LaHfNO2 (space group I212121), neutral Hf vacancy, 30-atom cell, from the pure elements
functional: r2SCAN+D3(BJ)
remark: doubtful: it includes the strain energy of another functional's geometry
E$_{form}$: 13.13 eV

ordered Sn$_{0.2}$Si$_{0.8}$ (space group Cm), point defect Si$_{\mathrm{Sn}}$[0], 30-atom cell, Sn-rich
functional: r2SCAN+rVV10
E$_{form}$: -0.42 eV